First-principles data

Q: What does HSE06 on r²SCAN+rVV10 geometries give for polar orthorhombic (Pca21) HfO2 with Ti on 12.5% of the cation sites ((111) film at 0% biaxial strain, one quasi-random Hf28Ti4O64 cell, lowest unconstrained path found for polarization reversal in 32 formula units) (remark: not checked against measurements; the saddle is unconfirmed)?
A: The switching barrier is 11.6 meV per formula unit.

Q: What does HSE06 (partly with r²SCAN force constants) + T-matrix and Boltzmann transport give for interstitial nickel in monoclinic Ga2O3 (defect charge +2, spin moment 2 μB, concentration 1·10²⁰ cm⁻³, neglecting scattering by free electrons and holes) (remark: the same calculation in r2SCAN missed its lab check on dopants that give free carriers; the defect's scattering is probably a little low; leaves out scattering by the defect's spin or reorientation; the longest shear waves are probably too slow)?
A: The mean phonon-defect scattering rate from the force-constant change alone (1 THz) is 1.1 ns⁻¹.

Task: estimate the PBEsol result for Co on a Ru site at the Σ7 (321)[-111] symmetric tilt grain boundary of CsCl-structured RuAl (area per solute atom of 1.00 nm²) (remark: not checked against measurements).
Answer: Rice-Wang change in the work of separation per solute atom (negative if embrittling) (solute at its most stable site on either fracture surface) 0.19 eV

Q: What does ωB97X-D3(BJ) give for the gas-phase oxidative addition Ru(CH3)Cp(CO) + CH3CH2I → Ru(C2H5)(CH3)CpI(CO)?
A: The Hirshfeld charge on the Ru in the product is 0.38 e.